Q: What does revPBE+D3 give for ilmenite-type MgO₃Ti?
A: The NAC-corrected ω_max at Γ is 800 cm^-1.